Simulation summary

| crystal | case | functional | remark | result |
|---|---|---|---|---|
| otherwise Cl-covered Si(001)-2×1 | reaction Si2H6(g) → SiH3* + SiH3* (dissociative adsorption) at the two atoms of one dimer (bare Si and bare Si), 2.36 nm² cell | transition-state theory on HSE06-D3(BJ)//r2SCAN+rVV10 | r2SCAN+rVV10 missed its lab check on barriers | log k (base 10, s⁻¹) referenced to the adsorbed state, T = 800 °C 10.1; log k (base 10, s⁻¹) referenced to the adsorbed state, T = 1000 °C 10.4 |
| otherwise H-saturated Si(001)(2×1) | reaction BH2* + H* → BH* + H2(g) (elimination from an adsorbed fragment; the group's H leaves with the other site's H) at the two atoms of one dimer (Ge-BH2 and Ge-H), in-plane supercell area 2.36 nm² | transition-state theory on HSE06-D3(BJ)//r2SCAN+rVV10 | not checked against measurements; other bonds change too; the surface rearranged as it relaxed | log10 of the rate constant in s⁻¹ from the start of the path at 400 °C 2.7; log10 of the rate constant in s⁻¹ from the start of the path at 600 °C 5.5; log10 of the rate constant in s⁻¹ from the start of the path at 800 °C 7.3; log10 of the rate constant in s⁻¹ from the start of the path at 1000 °C 8.5 |
| Cu(111) bearing 1.1 terrace Cl per nm² | etch step *CuCl + *Cl → CuCl2(g) (the Cu is an adatom, and takes Cl from the terrace), 0.88 nm² slab cell | transition-state theory on r2SCAN+rVV10 | not checked against measurements; a higher saddle may lie on the way; the products lie above the transition state; the saddle may be that of another motion | decimal logarithm of the rate constant for surmounting the barrier (s⁻¹) at T = 25 °C 9.4; decimal logarithm of the rate constant for surmounting the barrier (s⁻¹) at T = 250 °C 10.7; decimal logarithm of the rate constant for surmounting the barrier (s⁻¹) at T = 600 °C 11.5 |
| Rh(111) bearing 1.0 terrace F per nm² | etch step *RhF2 + *F → RhF3(g) (the Rh is an adatom, and takes F from the terrace), 0.99 nm² slab cell | transition-state theory on rev-vdW-DF2//r2SCAN+rVV10 | not checked against measurements; a higher saddle may lie on the way; its electronic state is in doubt; r2SCAN+rVV10's magnetism here may be an artefact; the products lie above the transition state | decimal logarithm of the rate constant for surmounting the barrier (s⁻¹) at T = 25 °C 5.8; decimal logarithm of the rate constant for surmounting the barrier (s⁻¹) at T = 250 °C 8.9; decimal logarithm of the rate constant for surmounting the barrier (s⁻¹) at T = 600 °C 10.6 |
| amorphous SiO2 surface with an OH density of 4.1 nm⁻² | reaction O-H* + (O)2Zr(C5H5)(NMe2)* → (O)3Zr(C5H5)* + HNMe2 (later ligand exchange; following O-H* + ZrCp(NMe2)3 → O-Zr(C5H5)(NMe2)2* + HNMe2 and then O-H* + O-Zr(C5H5)(NMe2)2* → (O)2Zr(C5H5)(NMe2)* + HNMe2; the grafted Zr is bonded to two O of the surface), in-plane supercell area 1.45 nm² | transition-state theory on HSE06-D3(BJ)//r2SCAN+rVV10 | r2SCAN+rVV10 missed its lab check on barriers; may be largely strain; one patch of a glass that a learned potential made | decadic logarithm of the kinetic constant for passing over the barrier, k in s⁻¹, at 100 °C 10.6; decadic logarithm of the kinetic constant for passing over the barrier, k in s⁻¹, at 200 °C 11.0; decadic logarithm of the kinetic constant for passing over the barrier, k in s⁻¹, at 300 °C 11.3; decadic logarithm of the kinetic constant for passing over the barrier, k in s⁻¹, at 400 °C 11.5 |
| otherwise H-passivated 4H-SiC(000-1) surface with bilayer-high steps | reaction SiCl4(g) → SiCl3* + Cl* (dissociative adsorption) at two neighbouring atoms of a step's edge (bare Si and bare Si), in-plane supercell area 2.62 nm² | transition-state theory on HSE06-D3(BJ)//r2SCAN+rVV10 | r2SCAN+rVV10 missed its lab check on barriers; a spin crossing wasn't calculated; its electronic state is in doubt | log k (base 10, s⁻¹) referenced to the adsorbed state, T = 1100 °C 11.1; log k (base 10, s⁻¹) referenced to the adsorbed state, T = 1350 °C 11.3; log k (base 10, s⁻¹) referenced to the adsorbed state, T = 1600 °C 11.5 |
| β-Si3N4(0001) with a mixed termination of 6.0 NH and 6.0 F per nm² | etch step (*N)2(*NH)SiF + HF(g) + H2O(g) → (*N)2SiF2···*NH2 + H2O(g) (HF adding across the Si-N back bond (to *NH), with H2O as the proton's relay), A_cell = 1.50 nm² | transition-state theory on RPBE//r2SCAN+rVV10 | r2SCAN+rVV10 missed its lab check on barriers | decadic logarithm of the barrier-crossing rate constant in s⁻¹ from the adsorbed state at 25 °C -21.9; decadic logarithm of the barrier-crossing rate constant in s⁻¹ from the adsorbed state at 250 °C -8.4 |
| hydrogen-covered silicon (001)-2×1 surface with a single tin atom in the nearest like top-layer site without a bond to the reaction site | reaction H* + H* → H2(g) (recombinative desorption) at the two atoms of one dimer (Si-H and Si-H), in-plane supercell area 2.36 nm² | transition-state theory on RPBE//r2SCAN+rVV10 | r2SCAN+rVV10 missed its lab check on barriers | decadic logarithm of the kinetic constant for passing over the barrier, k in s⁻¹, at 400 °C -5.0; decadic logarithm of the kinetic constant for passing over the barrier, k in s⁻¹, at 600 °C -0.8; decadic logarithm of the kinetic constant for passing over the barrier, k in s⁻¹, at 800 °C 1.9; decadic logarithm of the kinetic constant for passing over the barrier, k in s⁻¹, at 1000 °C 3.7 |
| Re(0001) bearing 3.8 terrace F per nm² | etch step *ReF5 + *F → ReF6(g) (the Re is an adatom, and takes F from the terrace), 1.05 nm² slab cell | transition-state theory on rev-vdW-DF2//r2SCAN+rVV10 | not checked against measurements; a higher saddle may lie on the way; the products lie above the transition state | decimal logarithm of the rate constant for surmounting the barrier (s⁻¹) at T = 25 °C -5.2; decimal logarithm of the rate constant for surmounting the barrier (s⁻¹) at T = 250 °C 2.5; decimal logarithm of the rate constant for surmounting the barrier (s⁻¹) at T = 600 °C 6.6 |
| surface-fluorinated bixbyite In2O3(111) (F coverage: 3.4 atoms/nm²) | ligand transfer F* + BCl3 → Cl* + BFCl2, which hands Cl to a top In atom (originally bonded to 3 O and 3 F), 1.78 nm² slab cell | transition-state theory on r2SCAN+rVV10 | this method missed its lab check on barriers; a higher saddle may lie on the way; a lower path may exist; the barrier may be largely the molecule's release from another site | common logarithm of the elementary-step rate constant in s⁻¹ at 150 °C, referenced to the adsorbed state -4.1; common logarithm of the elementary-step rate constant in s⁻¹ at 250 °C, referenced to the adsorbed state -0.8; common logarithm of the elementary-step rate constant in s⁻¹ at 350 °C, referenced to the adsorbed state 1.5 |
| W(110) bearing 5.3 terrace Cl per nm² | etch step *WCl3 + *Cl → WCl4(g) (the W is an adatom, and takes Cl from the terrace), 1.13 nm² slab cell | transition-state theory on rev-vdW-DF2//r2SCAN+rVV10 | not checked against measurements; the products lie above the transition state | log10 of the rate constant of crossing the barrier in s⁻¹ from the start of the path, 25 °C 1.9; log10 of the rate constant of crossing the barrier in s⁻¹ from the start of the path, 250 °C 6.4; log10 of the rate constant of crossing the barrier in s⁻¹ from the start of the path, 600 °C 8.9 |
| clean (2×2)-reconstructed GaN(000-1) with gallium adatoms | reaction GaCl3(g) → GaCl2* + Cl* (dissociative adsorption; GaCl2 goes to the N rest atom and Cl to the Ga adatom) at an adatom and the nearest rest atom (bare Ga and bare N), in-plane supercell area 1.05 nm² | transition-state theory on HSE06-D3(BJ)//r2SCAN+rVV10 | r2SCAN+rVV10 missed its lab check on barriers | log k (base 10, s⁻¹) referenced to the adsorbed state, T = 700 °C 11.0; log k (base 10, s⁻¹) referenced to the adsorbed state, T = 900 °C 11.4; log k (base 10, s⁻¹) referenced to the adsorbed state, T = 1100 °C 11.6 |
| GaAs(110), with one OH on each top Ga and one H on each top As | etch step *Ga + *OH + HF(g) + H2O(g) → *Ga-F + H2O(g) + H2O(g) (HF turning OH into H2O, with H2O as the proton's relay), 1.35 nm² slab cell | transition-state theory on r2SCAN+rVV10 | not checked against measurements; the products lie above the transition state; the surface is metastable, as it has a lower form | common logarithm of the elementary-step rate constant in s⁻¹ at 25 °C, referenced to the adsorbed state 10.2; common logarithm of the elementary-step rate constant in s⁻¹ at 250 °C, referenced to the adsorbed state 11.0; common logarithm of the elementary-step rate constant in s⁻¹ at 600 °C, referenced to the adsorbed state 11.4 |
| bare Ti(0001) | reaction MoCl5 → MoCl4* + Cl* (dissociative adsorption), 1.19 nm² cell | transition-state theory on r2SCAN+rVV10 | this method missed its lab check on barriers; r2SCAN+rVV10's magnetism here may be an artefact | log k (base 10, s⁻¹) referenced to the adsorbed state, T = 100 °C 11.0; log k (base 10, s⁻¹) referenced to the adsorbed state, T = 200 °C 11.3; log k (base 10, s⁻¹) referenced to the adsorbed state, T = 300 °C 11.5; log k (base 10, s⁻¹) referenced to the adsorbed state, T = 400 °C 11.7 |
| otherwise clean mixed-dimer InP(001)-(2×4) surface | reaction AsH2C(CH3)3(g) + CH3* → AsHC(CH3)3* + CH4(g) (exchange with a surface group; the molecule's H atom bonds to the surface group's C atom, and the rest of the molecule stays on the surface) at a surface In atom, H adsorbed on a neighbouring P atom, 2.77 nm² slab cell | transition-state theory on HSE06-D3(BJ)//r2SCAN+rVV10 | not checked against measurements; a higher saddle may lie on the way; the barrier may be largely the molecule's release from another site | log k (base 10, s⁻¹) referenced to the adsorbed state, T = 400 °C -0.6; log k (base 10, s⁻¹) referenced to the adsorbed state, T = 550 °C 1.7; log k (base 10, s⁻¹) referenced to the adsorbed state, T = 700 °C 3.4 |
| amorphous InGaZnO4 surface with an OH density of 6.9 nm⁻² | reaction O-H* + Hf(NMe2)4 → O-Hf(NMe2)3* + HNMe2 (first ligand exchange), in-plane supercell area 1.16 nm² | transition-state theory on rev-vdW-DF2//r2SCAN+rVV10 | r2SCAN+rVV10 missed its lab check on barriers; a barrierless path may exist; a higher saddle may lie on the way; a lower path may exist; a more strongly bound state lies off this path; one patch of a glass that a learned potential made | log k (base 10, s⁻¹) referenced to the adsorbed state, T = 100 °C 8.3; log k (base 10, s⁻¹) referenced to the adsorbed state, T = 200 °C 9.2; log k (base 10, s⁻¹) referenced to the adsorbed state, T = 300 °C 9.8; log k (base 10, s⁻¹) referenced to the adsorbed state, T = 400 °C 10.2 |
| wurtzite-phase ZnO(0001) ALD starting surface with 5.6 bridging hydroxyls (OH) per nm² | reaction OH* + aniline → NHPh* + H2O (surface group's replacement), in-plane supercell area 1.08 nm² | transition-state theory on rev-vdW-DF2//r2SCAN+rVV10 | not checked against measurements; a more strongly bound state lies off this path; the polar slab has an unscreened field; the product isn't quite the equation's; the products lie above the transition state | log k (base 10, s⁻¹) referenced to the adsorbed state, T = 100 °C 9.1; log k (base 10, s⁻¹) referenced to the adsorbed state, T = 200 °C 9.7; log k (base 10, s⁻¹) referenced to the adsorbed state, T = 300 °C 10.2; log k (base 10, s⁻¹) referenced to the adsorbed state, T = 400 °C 10.5 |
| hydroxylated α-Al2O3 substrate, (0001) face, bridging OH site density 15.3 nm⁻² | reaction O-AlMe(OiPr)* → O-AlMe(OH)* + MeCH=CH2 (alkene elimination; following O-H* + AlMe2(OiPr) → O-AlMe(OiPr)* + CH4; the grafted Al is bonded to one O and one OH of the surface), in-plane supercell area 1.37 nm² | transition-state theory on ωB97M-V//r2SCAN+rVV10 | not checked against measurements | decadic logarithm of the kinetic constant for passing over the barrier, k in s⁻¹, at 100 °C -16.1; decadic logarithm of the kinetic constant for passing over the barrier, k in s⁻¹, at 200 °C -10.0; decadic logarithm of the kinetic constant for passing over the barrier, k in s⁻¹, at 300 °C -6.0; decadic logarithm of the kinetic constant for passing over the barrier, k in s⁻¹, at 400 °C -3.2 |
| otherwise H-saturated Si(001)(2×1) | reaction SiH2Cl2(g) → SiH2Cl* + Cl* (dissociative adsorption; SiH2Cl goes to the Si atom and Cl to the Ga atom) at the two atoms of one dimer (bare Si and bare Ga), in-plane supercell area 2.36 nm² | transition-state theory on r2SCAN+rVV10 | this method missed its lab check on barriers | log k (base 10, s⁻¹) referenced to the adsorbed state, T = 800 °C 10.1; log k (base 10, s⁻¹) referenced to the adsorbed state, T = 1000 °C 10.5 |
| clean Si(001)-(2×1) | reaction S (adatom) + Si (top layer) → S (top layer) + Si (adatom) (an adatom's exchange into the top layer), in-plane supercell area 2.36 nm² | transition-state theory on rev-vdW-DF2//r2SCAN+rVV10 | not checked against measurements; a bare dimer is flat rather than buckled in some state; its electronic state is in doubt | decadic logarithm of the kinetic constant for passing over the barrier, k in s⁻¹, at 400 °C 0.5; decadic logarithm of the kinetic constant for passing over the barrier, k in s⁻¹, at 600 °C 3.4; decadic logarithm of the kinetic constant for passing over the barrier, k in s⁻¹, at 800 °C 5.2; decadic logarithm of the kinetic constant for passing over the barrier, k in s⁻¹, at 1000 °C 6.5 |
| H-terminated Ge(100)-(2×1) (one H per dimer atom) | etch step (*Ge)2(*GeH)GeH + HF(g) + H2O(g) → (*Ge)(*GeH)GeHF + *GeH + H2O(g) (HF breaking the Ge-Ge back bond, with H2O as the proton's relay), A_cell = 1.28 nm² | transition-state theory on rev-vdW-DF2//r2SCAN+rVV10 | r2SCAN+rVV10 missed its lab check on barriers | decadic logarithm of the barrier-crossing rate constant in s⁻¹ from the adsorbed state at 25 °C -13.9; decadic logarithm of the barrier-crossing rate constant in s⁻¹ from the adsorbed state at 250 °C -2.8; decadic logarithm of the barrier-crossing rate constant in s⁻¹ from the adsorbed state at 600 °C 3.0 |